Formula; Space group; Case; Theory; Remark; Result
SnPdAg2F8; P-1; p-type transport; HSE06+SOC; The holes are so heavy that they may hop rather than move in bands, which the calculation assumes; "highest power factor over relaxation time (300 K) 16 ×10¹⁰ W/(m K² s); highest power factor over relaxation time (600 K) 22 ×10¹⁰ W/(m K² s); highest power factor over relaxation time (900 K) 21 ×10¹⁰ W/(m K² s)"
AuYO3; Pbcm; -; r²SCAN; "has imaginary modes; without LO-TO splitting"; top optical phonon 704 cm⁻¹
Al4BaO7; C2/c; -; r²SCAN; -; "strongest Raman line 386 cm-1; strongest Raman line percent of area 13; strongest Raman line efficiency 7.4 ×10⁻⁹ per cm per sr; total Raman efficiency 58 ×10⁻⁹ per cm per sr; mean electronic permittivity 2.72"
SnPb7Te8; Fm-3m; -; r2SCAN+rVV10 and r2SCAN; -; mean electronic permittivity 25.48
NpLa3K4Se8; R-3m; -; r2SCAN+rVV10; without LO-TO splitting; top optical phonon 176 cm⁻¹
Al2SiTe; I-42d; -; r²SCAN; -; "powder d 51.0 pm/V; largest d with pump and harmonic polarised alike 69.6 pm/V; Miller ratio 0.078 pm/V"
Ca3Bi2; P-3m1; -; r2SCAN+rVV10; -; "mean on site force constant (Ca) 57 N/m; mean on site force constant (Bi) 74 N/m"
hexagonal BaZrSe3; P63/mmc; -; r2SCAN+SOC; The undoped crystal's own electrons and holes change the coefficient by 10 μV/K or more up to 10¹⁹ per cm³ at 300 K, up to 10²⁰ at 600 K and up to 10²⁰ at 900 K, and the second set's often at heavier doping and lower temperature too. Those values hang on the gap, and on giving electrons and holes the same relaxation time. r2SCAN can close a real gap. HSE06 gives these bands a gap of 0.02 eV; "undoped conductivity over relaxation time (a, 300 K) 1.5 ×10¹⁸ per Ω m s; undoped conductivity over relaxation time (a, 600 K) 4.2 ×10¹⁸ per Ω m s; undoped conductivity over relaxation time (a, 900 K) 7.8 ×10¹⁸ per Ω m s; undoped conductivity over relaxation time (c, 300 K) 0.78 ×10¹⁸ per Ω m s; undoped conductivity over relaxation time (c, 600 K) 4.5 ×10¹⁸ per Ω m s; undoped conductivity over relaxation time (c, 900 K) 11 ×10¹⁸ per Ω m s"